DFT results

compound & space group & case & theory & result \\
\hline
Zr2N2O & I4/mmm & (101) surface, 7.5 Å film & HSE06 & mean NN distance 2.006 Å; slab thickness between the outermost nuclei 5.573 Å; shortest interatomic distance 1.956 Å \\
AuIn8 & I4/mmm & (100) surface, 9.8 Å film & r2SCAN & mean NN distance 3.013 Å; slab thickness between the outermost nuclei 8.088 Å; shortest interatomic distance 2.934 Å \\
ordered PbS0.75Se0.25(100) surface & Pmmn, #59 & 4.2 Å film & r2SCAN & mean NN distance 2.720 Å; slab thickness between the outermost nuclei 2.089 Å; shortest interatomic distance 2.701 Å \\
SrIr2Si2 & - & (100) film, about 8 Å thick (on the ordered crystal's own axes), with Ru for the outermost Ir & PBEsol & mean NN distance 2.527 Å; thickness t measured between outermost atomic centres 6.547 Å; nearest-neighbour distance from a substitution site to the rest of the slab 2.372 Å \\
MgSe2 & C2/m & (010) surface, 8.9 Å film & PBEsol & mean NN distance 2.500 Å; slab thickness between the outermost nuclei 7.053 Å; shortest interatomic distance 2.391 Å \\
AgYCaS3(100) surface & P21/m, #11 & 21.9 Å film & HSE06 & mean NN distance 2.618 Å; slab thickness between the outermost nuclei 20.63 Å; shortest interatomic distance 2.440 Å \\
Ag4CaP2(001) surface & P42/mnm, #136 & 10.2 Å film & r2SCAN & mean NN distance 2.570 Å; slab thickness between the outermost nuclei 8.637 Å; shortest interatomic distance 2.437 Å \\
IrRu(001) surface & Pmma, #51 & 18.8 Å film & r2SCAN & mean NN distance 2.645 Å; slab thickness between the outermost nuclei 17.01 Å; shortest interatomic distance 2.601 Å \\